Computed values

r²SCAN+rVV10 gives an isolated Ar atom on suspended monolayer h-BN with one N monovacancy (the relaxed defect's two sides differ, and one is called the upper) (remark: r2SCAN+rVV10 missed its lab check on the few such cases measured) an energy of the penetration transition state with respect to the free gas of 8.48 eV, an adsorption energy (in its physisorption well on the upper side, negative if bound) of -0.107 eV and a barrier to pass through the sheet from its physisorption well on the upper side of 8.59 eV.